{"formula": "monoclinic ZrO2", "sg": "P21/c", "case": "Ge on Zr's site, neutral, 1e20 defects/cm³", "xc": "HSE06 (partly with r²SCAN force constants) + T-matrix and Boltzmann transport", "remark": "the same calculation in r2SCAN missed its lab check; the host's anharmonic force constants fit less well than usual", "mean phonon-defect scattering rate (1.5 THz) [ns⁻¹]": 1.5, "mean phonon-defect scattering rate (2 THz) [ns⁻¹]": 6.3, "mean phonon-defect scattering rate (3 THz) [ns⁻¹]": 84, "mean phonon-defect scattering rate (4 THz) [ns⁻¹]": 86, "mean phonon-defect scattering rate (6 THz) [ns⁻¹]": 80, "mean phonon-defect scattering rate (8 THz) [ns⁻¹]": 120}